SevenNet-l3i5 (machine-learned potential) gives Sc6Se3TeO2 (C2/m) an E_form of -1.8 eV/atom.
HSE06 gives BiSeO (I4/mmm) a theoretical bandgap of 1.0 eV.
vdW-DF3-opt1 predicts that ordered YHg0.75Zn0.25 (P4/mmm) (at 8 GPa) has a density of electronic states g(E) within roughly 0.2 eV on either side of the Fermi level of 1.073 states/eV per atom.
PBEsol predicts that CaIn2As2 (R-3m) has a modulus of rigidity (Hill average) of 30.37 GPa, a Young's modulus E in the Hill approximation of 76.05 GPa, an elastic stiffness c11 of 98.66 GPa, an elastic stiffness c12 of 25.03 GPa, an elastic stiffness c13 of 30.81 GPa and an elastic stiffness c33 of 89.79 GPa.
r2SCAN+SOC gives HfPd2Cu (I4/mmm) an average volume per atom of 15 Å³/atom.
r²SCAN gives ordered Zn2AsI0.5Br0.5 (I-4) an average high-frequency dielectric constant of 6.655 and a static refractive index n(0) averaged over directions of 2.580.
HSE06 predicts that Nb3V2Cr (Cmmm) (+3.6% biaxial strain in the (001) plane, other dimensions held) has a lowest optical phonon frequency at Γ (imaginary shown as negative) of 101.4 cm-1.
r²SCAN predicts that CdInAlSe3Te (P1) (+1.2% uniaxial strain along [100]) has a total (electronic + ionic) dielectric constant of 10.
PBEsol+DMFT predicts that Ti3Pd5 (P4/mmm) (-1.5% biaxial strain in the (001) plane) has a highest long-lived on-site d-electron moment in the paramagnetic (PM) phase of 0.207 μB, a highest instantaneous on-site magnetic moment of the d electrons of 1.610 μB and a m*/m_band of 1.186.
LDA gives BaSeBr (Immm) a theoretical Eg (direct) of 1.676 eV.
r²SCAN gives HfMnCu3Zn (R3m) (remark: not the ground state) a density of electronic states g(E) within roughly 0.4 eV on either side of the Fermi level of 0.599 states/eV per atom, a near-EF spin polarization of -38.88 %, a maximum phonon frequency at Γ (simulation cell) of 352.8 cm-1 and a largest on-site spin moment of 3.537 μB.
HSE06 predicts that VPd3 (Pm-3m) (+2.25% uniaxial strain along [111], other dimensions held) (remark: not the ground state; doubtful) has a lowest optical phonon frequency at Γ (imaginary shown as negative) of 98.20 cm-1.
LDA gives Ge2BiSbSe5 (Cm) (remark: doubtful: it includes the strain energy of another functional's geometry) an E_form of -0.2 eV/atom.
r²SCAN gives BeAu2SiTe4 (I-4) a lowest optical phonon frequency at Γ (imaginary shown as negative) of 21.64 cm-1, an average lattice thermal conductivity at 300 K of 0.416 W m-1 K-1, a 300 K lattice thermal conductivity (LTC) transverse to the c axis of 0.439 W m-1 K-1 and an average κL at 300 K (isotopically pure) of 0.431 W m-1 K-1.
MS-PBEl predicts that Sc4As3S (Cmmm) (+2% biaxial strain in the (001) plane) has a density of electronic states g(E) within roughly 0.2 eV on either side of the Fermi level of 0.232 states/eV per atom.
PET-OMat-S (machine-learned potential) gives ordered Sc0.75Al0.25N (I4/mmm) (at 2.5 GPa) an average volume per atom of 11 Å³/atom.